Simulation summary

- monoclinic LaSbO3 [P21/m]: G0W0 with the Bethe-Salpeter equation (from r2SCAN) calculated optical band gap (G0W0-BSE) 3.17 eV, lowest zero-momentum exciton energy EX (G0W0/BSE) 3.22 eV, calculated exciton binding energy Eb accounted for in the optical band gap 0.50 eV
- Pb5ZrTi4O15 [Cmm2]: G0W0 with the Bethe-Salpeter equation (from r2SCAN) calculated optical band gap (G0W0-BSE) 3.20 eV, calculated exciton binding energy Eb accounted for in the optical band gap 0.43 eV
- CdI2-type SiS2 [P-3m1]: G0W0 with the Bethe-Salpeter equation (from r2SCAN) (remark: estimated for the indirect exciton, with the direct one at 3.11 eV) calculated optical band gap (G0W0-BSE) 2.47 eV
- monoclinic Ba2(CN2)I2 [C2/m]: G0W0 with the Bethe-Salpeter equation (from r2SCAN) (remark: estimated for the indirect exciton, with the direct one at 4.77 eV) calculated optical band gap (G0W0-BSE) 4.60 eV
- trigonal Ac2O3 [P-3m1]: G0W0 with the Bethe-Salpeter equation (from r2SCAN) (remark: estimated for the indirect exciton, with the direct one at 5.04 eV) calculated optical band gap (G0W0-BSE) 4.78 eV
- Lu3AlO6 [R-3]: G0W0 with the Bethe-Salpeter equation (from r2SCAN) (remark: estimated for the indirect exciton, with the direct one at 6.41 eV) calculated optical band gap (G0W0-BSE) 6.23 eV
- CaMgSi2O6 diopside: G0W0 with the Bethe-Salpeter equation (from r2SCAN) calculated optical band gap (G0W0-BSE) 7.78 eV, lowest zero-momentum exciton energy EX (G0W0/BSE) 7.78 eV, calculated exciton binding energy Eb accounted for in the optical band gap 0.74 eV
- trigonal Ba3SrNb2O9 [P-3m1]: G0W0 with the Bethe-Salpeter equation (from r2SCAN) calculated optical band gap (G0W0-BSE) 4.06 eV, lowest zero-momentum exciton energy EX (G0W0/BSE) 4.10 eV, calculated exciton binding energy Eb accounted for in the optical band gap 0.85 eV